First-principles data

* pristine Ru(0001), reaction Ru(chd)(CO)3 → C9H7O3Ru* + H* (by C-H scission; Ru(chd)(CO)3 = tricarbonyl(1,3-cyclohexadiene)ruthenium) at a full inhibitor layer of butylphosphonic acid (bound by BuPO3H2 → PC4H10O3* + ½ H2; 5.7 per nm²), less one molecule per cell,, 1.57 nm² supercell: r²SCAN+rVV10 (remark: the reference layer relaxed to a lower form) reacting C-H distance at the transition state 1.71 Å, reacting H-Ru distance at the transition state 2.06 Å, reacting C-Ru distance at the transition state 2.49 Å